Calculated properties

r²SCAN gives a Ga atom (bonded to 5 O; to 4 O without the defect; 3.21 Å from the defect) at an O vacancy holding two H (charge +2; as one H on metal and a hydroxyl; the missing O was bonded to 1 In, 1 Ga and 1 Zn; nearest metals Zn at 1.9 Å, In at 2.1 Å, Ga at 2.7 Å, Zn at 3.4 Å and Zn at 3.4 Å) in reduced-density amorphous InGaZnO4 (ρ = 5.53 g cm⁻³) (remark: such values missed their lab check; a learned potential made the glass) a quadrupole coupling C_Q of ⁷¹Ga of 14.8 MHz and a field-gradient asymmetry η of 0.56.